First-principles data

With r2SCAN+rVV10, we obtain for the reaction O-H* + O-GaMe2* → (O)2GaMe* + CH4 (later ligand exchange; following O-H* + GaMe3 → O-GaMe2* + CH4; the grafted Ga is bonded to one O and one OH of the surface) on OH-covered a-SiO₂ with 4.1 OH nm⁻² (surface cell area 1.45 nm²) (remark: one patch of a glass that a learned potential made) a TS distance between the H and C atoms that become bonded of 1.44 Å, a TS bond length of the O–H bond that is cleaved of 1.23 Å, a TS bond length of the Ga–C bond that is cleaved of 2.12 Å and a lower bound on the size of the imaginary frequency along the reaction coordinate at the TS of 1298 cm^-1. Calculations on a substrate-free brookite-type TiO₂ film ((100) orientation, 3 cation layers) (pristine surface, indexed using lattice parameters 9.2, 5.4 and 5.1 Å) with HSE06 on r2SCAN+rVV10 geometries (remark: not checked against measurements; these methods wrongly put other TiO2 phases below rutile) yield an energy with the rutile-structured bulk (P42/mnm) taken as zero of 524.3 meV per cation and an E_rel of the parent bulk (ref. bulk rutile, P42/mnm) of -41.7 meV per cation. Calculations on La₂Ni₂In [Pbam] (r2SCAN-optimized geometry with lattice parameters c < a < b) with LAK yield an average Fermi velocity of 3.55 ×10⁵ m/s. With DFT-r2SCAN, we obtain for a Ge–F defect pair (Ge_Si–Fᵢ) in diamond cubic elemental silicon [Fd3̄m] (net charge -1 e) (remark: such values missed their lab check; one k-point can split like atoms by about 0.3 eV; the frozen core may make Si's shifts 10 to 20% too large) an initial-state EB(defective) − EB(pristine) for Si 2p, averaged over 3 atoms 6.0 Å from the defect center of -0.37 eV. With harmonic transition-state theory on optB88-vdW//rev-vdW-DF2, we obtain for the reaction CH₃C(CH₂)OH* + O* → CH₃C(CH)OH* + OH* on the Ru(0001) surface (remark: the same calculation in rev-vdW-DF2 missed its lab check on barriers) a base-10 logarithm of the per-site forward rate constant in s⁻¹ at 200 °C and unit coverages of -0.6, a base-10 logarithm of the per-site forward rate constant in s⁻¹ at 300 °C and unit coverages of 1.8, a base-10 logarithm of the per-site forward rate constant in s⁻¹ at 400 °C and unit coverages of 3.6 and a log10 of the reverse rate constant in s⁻¹ at 300 °C, per site at unit coverages of 4.2. With r2SCAN+rVV10, we obtain for a free-standing (100) film of 8 cation layers cut from α-PbO2-type (Pbcn) SnO2 (indexed on a 4.7 × 5.7 × 5.2 Å cell, bare) (remark: not checked against measurements) an average Bader charge per cation in cation layer 1 from each surface, both sides averaged of 2.44 e, an average Bader charge per cation in cation layer 2 from each surface, both sides averaged of 2.59 e, an average Bader charge per cation in cation layer 3 from each surface, both sides averaged of 2.60 e and an average Bader charge per cation in cation layer 4 from each surface, both sides averaged of 2.60 e. With DD-r2SCAN, we obtain for Cl on the O site (Cl_O) in monoclinic zirconium oxide [P2₁/c] (global-minimum configuration found for each charge state) (remark: not checked against measurements) a lowest principal value of the force dipole tensor at defect charge q = +1, Fermi level at the top of the valence band (positive when it dilates the crystal) of -4.2 eV, a middle principal elastic dipole moment at charge +1, Fermi level at VBM (sign convention: positive expands the crystal) of 4.3 eV and a largest principal value of the elastic dipole tensor in charge state +1 with the Fermi level at the VBM (positive for lattice expansion) of 22.0 eV. With RPBE//rev-vdW-DF2, we obtain for the reaction Ir(acac)(CO)2* → Ir(CH3C(O)CC(CH3)O)(CO)2* + H* on Ir(111) precovered with 5.0 O per nm² (1.61 nm² cell, acac: acetylacetonate) (remark: this method puts whole depositions too far uphill) a surface reaction energy ΔE, each adsorbate in its own cell of 0.15 eV. Calculations on Hf on In's site next to interstitial O in InGaZnO4 [P2/m] (Ga and Zn ordered in rows, charge 0, spin 1/2, on the In site with 6 O at a mean 2.19 Å, about Cs symmetry, nucleus: O with 1 O at 2.02 Å, 1 Zn at 2.07 Å, 1 Hf at 2.08 Å and 1 In at 2.08 Å, part of the defect and with the most spin, mean of 2 alike) with DFT-HSE06 (remark: this charge is never the stable one) yield a ¹⁷O A-tensor eigenvalue of smallest magnitude of 16.7 MHz, a principal component of A(¹⁷O) with the second-largest magnitude of 18.0 MHz, a ¹⁷O HFC principal value Aii (greatest in magnitude) of -228 MHz and a core correction A1c to the ¹⁷O Fermi-contact hyperfine coupling of 71.7 MHz. With r2SCAN+rVV10, we obtain for the reaction [C8H17S]* + Mo(CO)6 → [C8H17S]Mo(CO)5* + CO at a full inhibitor layer of 1-octanethiol (bound by OctSH + OH* → C8H17S* + H2O; 4.5 per nm²), less one molecule per cell, on amorphous Al₂O₃ film surface with an areal OH density of 7.2/nm² (1.11 nm² surface unit cell) (remark: an unconfirmed saddle; one patch of a glass that a learned potential made; the slab has a lower form) a transition-state Bader charge of the reacting S atom of -0.68 e, a transition-state Bader charge of the reacting Mo atom of 1.47 e and a transition-state Bader charge of the reacting C atom of 1.04 e. Calculations on Mg at a Σ = 5 (001) twist boundary in fcc Cu (replacing Cu at the most compressed boundary site, coverage of one solute atom per 0.64 nm²) with DFT-r2SCAN (remark: this method missed its lab check) yield an E_seg relative to a substitutional site in bulk Cu (negative if bound) of 0.02 eV. With PBEsol on HSE06 geometries, we obtain for Ge on N's site in wurtzite AlN [P63mc] (charge +2, spin 3/2, about C3v symmetry, nucleus: N with 4 Al at 1.86 to 1.90 Å, 2.96 Å from the atom with the most spin, mean of 3 alike) an isotropic ¹⁴N hfcc of 4.92 MHz, a ¹⁴N anisotropic hyperfine constant b (A∥ = a + 2b) of 1.76 MHz, a ¹⁴N nuclear quadrupole coupling constant of -0.26 MHz and a site spin magnetisation (Voronoi-cell integration) of 0.106 electrons. With transition-state theory on HSE06-D3(BJ)//r2SCAN+rVV10, we obtain for the reaction O-H* + HfCl4 → O-HfCl3* + HCl at a full inhibitor layer of hexanethiol (bound by HexSH + OH* → C6H13S* + H2O; 4.2 per nm²) on amorphous HfO2 with 6.7 OH per nm² (1.19 nm² cell, gas at 10 Pa) (remark: not checked against measurements; from a constrained structure, not a true saddle; one patch of a glass that a learned potential made; the separated products may be too high; the true top may be higher; with estimated vibrations) a log10 of the site-normalized net reaction rate in s⁻¹ at 150 °C, with competing channels neglected of -1.7, a log10 of the site-normalized net reaction rate in s⁻¹ at 250 °C, with competing channels neglected of -1.5 and a log10 of the site-normalized net reaction rate in s⁻¹ at 350 °C, with competing channels neglected of -1.5. With r2SCAN-D4//ωB97X-D3(BJ), we obtain for the reactant complex of the gas-phase reaction Si(CH3)2(N(CH3)2)2 + Si(OH)(NH2)3 → Si(CH3)2(N(CH3)2)(OSi(NH2)3) + HN(CH3)2 (singlet; second reactant: a molecular model of a silanol on nitride; surface modeled: silicon nitride) (remark: not checked against measurements) a H(298 K) − ΣH(free reactants, 298 K) of -37.2 kJ mol⁻¹. Calculations on Al on Hf's site next to a vacancy of O in HfZrO4 [Pc] (polar orthorhombic phase, Hf and Zr in alternate (001) planes, charge +2, spin 1/2, on the O site with 2 Hf and 2 Zr at a mean 2.19 Å, about C1 symmetry, nucleus: Hf with 7 O at 2.05 to 2.29 Å, 3.75 Å from the atom with the most spin) with DD-PBE0 on HSE06 geometries (remark: the isotropic part lacks core polarization) yield an A_iso(¹⁷⁷Hf) of -6.12 MHz and a ¹⁷⁷Hf dipolar HFC A_dip (A∥ = A_iso + 2A_dip) of 0.27 MHz. Calculations on decomposition of adsorbed CH₂NH₂ to adsorbed CH₂ and adsorbed NH₂ on the Rh(111) surface with rev-vdW-DF2 (remark: this method missed its lab check) yield a forward activation barrier from the adsorbed reactant of 1.52 eV. With r2SCAN+rVV10, we obtain for nitrogen-doped polar orthorhombic HfO₂ (space group Pca2_1), N on 3.12% of anion sites, compensating V_O on 1.56% of O sites ((111) thin film biaxially strained by -2%, Hf₃₂O₆₁N₂ simulation cell, single-domain state, x_1 along the long axis, x_3 along P measured from fluorite) a clamped-ion piezoelectric constant e33 of 0.60 C/m², a piezoelectric tensor component e33, internal-displacement contribution of -1.99 C/m² and an elastic stiffness coefficient C33, clamped-ion contribution of 479 GPa. Calculations on isolated Ca atom on defective free-standing ML 1H-WS₂ (one V_S, upper S sublayer) (where the adatom comes to rest after approaching the upper face) with r2SCAN+rVV10 yield a QB(Ca) of 1.45 e, an atomic moment of calcium by Hirshfeld analysis of 0.22 Bohr magnetons, a total magnetic moment of 2 Bohr magnetons and a shortest Ca–W distance d_min of 3.11 Å. With r2SCAN ΔSCF, we obtain for an O atom (neighbours Ga at 1.86 Å (which has 4 O), Zn at 1.96 Å (4 O), In at 2.15 Å (5 O), Zn at 2.29 Å (4 O); 2.83 Å from the defect) at an O vacancy (charge +2; the missing O was bonded to 1 In, 1 Ga and 2 Zn; nearest metals In at 2.2 Å, Zn at 2.6 Å, Zn at 2.8 Å, Ga at 2.9 Å and Zn at 3.0 Å) in amorphous oxide with a metal composition of In:Ga:Zn = 5:1:6 (remark: not checked against measurements; a learned potential made the glass; the structure isn't a minimum in HSE06; without the cell's charged background, about 0.2 eV higher per unit of positive charge) an O 1s core-level binding energy shift relative to the O average in the defect-free film of 0.73 eV. With DFT-r2SCAN, we obtain for Ge on the Zn site (Ge_Zn) in zinc-blende ZnSe a no. of unpaired e⁻ (charge +2) of 0.0, a no. of unpaired e⁻ (charge +1) of 1, a no. of unpaired e⁻ (charge 0) of 0.0 and a Ge local moment for q = +1 (PAW sphere) of 0.17 Bohr magnetons. With HSE06 on r2SCAN geometries, we obtain for an O atom (of a hydroxyl; neighbours Zn at 1.98 Å (which has 5 O), Ga at 2.02 Å (5 O); H at 0.964 Å; 0.96 Å from the defect) at interstitial H (charge -1; as a hydroxyl; nearest metals Zn at 2.5 Å, Ga at 2.5 Å, In at 2.6 Å, Zn at 2.6 Å and Zn at 2.9 Å) in amorphous oxide with a metal composition of In:Ga:Zn = 1:3:6 (remark: such values missed their lab check; a learned potential made the glass; metals trap two of the electrons, and in HSE06 such forms are almost never as stable as charge +1; includes a lasting rearrangement of the glass; the sign means little, as η is near 1) a nuclear quadrupole coupling constant C_Q of ¹⁷O of 6.96 MHz and a quadrupolar asymmetry of 0.99. Calculations on Ge-Si bond oxidation in an aqueous medium with HO₂⁻ as the oxidant (SiGe represented by a GeH(SiH₃)₂-SiH₃ cluster) (multistep oxidation in 1 M etchant with 3 extra explicit solvent waters) with r2SCAN-D4/SMD//B3LYP-D4 (remark: this method missed its lab check) yield a G_rel of the reactant complex (RC) at 25 °C, with the infinitely separated reactants set to zero of 26.1 kJ mol⁻¹, a Gibbs free energy change at 25 °C from the separated reactants to transition state 1 (Si-O bond-forming step) of 35.5 kJ mol⁻¹, a Gibbs free energy of the first intermediate (bond intact) relative to the separated reactants at 25 °C of 8.2 kJ mol⁻¹, a free energy of INT2 (bond broken, no replacement group bound) with respect to the isolated reactants at 25 °C of 9.8 kJ mol⁻¹, a Gibbs energy of the third transition state relative to the separated reactants (Ge-O forms and O-O breaks, 25 °C) of 22.1 kJ/mol and a relative Gibbs energy of the post-reaction complex (25 °C, separated reactants as zero) of -400.0 kJ mol⁻¹. With HSE06 ΔSCF, we obtain for a Hf atom (bonded to 6 O at 1.94 to 2.19 Å; 0.2 Å into the amorphous HfO2 from the interface) in a stack of bilayer of a-HfO₂ on top of a-SiO₂ (remark: atoms' shifts narrowly missed their lab check; one small model of the interface; the frozen core made Hf's shifts 21% too large in test molecules) a hafnium 4f binding energy minus its average over the interior of the amorphous HfO₂ layer of -0.10 eV. With harmonic transition-state theory on r2SCAN+rVV10//rev-vdW-DF2, we obtain for the loss of one H atom from adsorbed COOH to the Mo(110) surface, leaving CO₂* and H*, at an oxygen precoverage of 10.7 atoms per nm² (1.12 nm² surface supercell) (remark: the same calculation in rev-vdW-DF2 missed its lab check on clean surfaces' barriers; the layer rearranges into a lower form than its reference; the layer has a lower arrangement that the search missed; the barrier may be far too high, as the path may not begin at the reactant's lowest pose; the layer rearranges into a higher form than its reference, and a lower one may exist) a log10 of the reverse rate constant in s⁻¹ at 300 °C, per site at unit coverages of 0.8.